formula	space group	system	functional	remark	result
tungsten silicide WSi2	I4/mmm, #139	rhenium substitutional on tungsten	RPBE on r2SCAN geometries	not checked against measurements; may not be converged with the cell's size	dissolution energy of Re with elemental bulk Re and W as reference states 0.10 eV
one extra Ag atom in organosilicate glass (SiCOH) with a 1:1 methyl:Si ratio	-	q = +1, midgap Fermi level, mean over the most stable site in each supercell	r2SCAN+rVV10 on r2SCAN geometries	not checked against measurements; the glass is a bond-switching model	solution energy relative to bulk Ag 2.17 eV; dissolution energy with respect to a free Ag atom -1.00 eV
an extra Co atom in amorphous HfAl2O5	-	charge 0, mean over cells' lowest sites	HSE06 on r2SCAN geometries	not checked against measurements; a learned potential made the glass; the glass settled further in some cells	dissolution energy with respect to a free Co atom -1.21 eV
Ir atom inserted into amorphous La2O3	-	q = +2, midgap Fermi level, mean over the most stable site in each supercell	DD-PBE0 on r2SCAN geometries	not checked against measurements; a learned potential made the glass; the glass settled further in some cells	dissolution energy with respect to a free Ir atom -5.41 eV
tantalum nitride TaN	P-6m2, #187	manganese substitutional on tantalum, Δμi ≤ 0 and vacancy E_f ≥ 0 as the only bounds on the rich limits, no limits from other compounds	r2SCAN meta-GGA	not checked against measurements	Mn impurity formation energy in the Ta-rich limit, referenced to bulk Mn 1.97 eV; Mn impurity formation energy in the N-rich limit, referenced to bulk Mn -0.68 eV
vanadium aluminum carbide V2AlC	P6_3/mmc, #194	V_Al–N complex, N with 2 Al and 2 V neighbors, incl. Al vacancy formation, μ_N from NH3 with H2 as product, μ_Al from pure Al	r2SCAN+rVV10 on rescaled r2SCAN geometries	not checked against measurements	dissolution energy neglecting zero-point vibrations 2.98 eV; energy of solution corrected for zero-point vibrations using r2SCAN frequencies 2.55 eV
titanium aluminum carbide Ti2AlC	P6_3/mmc, #194	rhenium substitutional on aluminum	r2SCAN meta-GGA	not checked against measurements	dissolution energy of Re with elemental bulk Re and Al as reference states 2.01 eV
Re	P6_3/mmc, #194	lanthanum on a lattice site	PBEsol on r2SCAN geometries	not checked against measurements; may not be converged with the cell's size	solution energy of La relative to bulk La 3.83 eV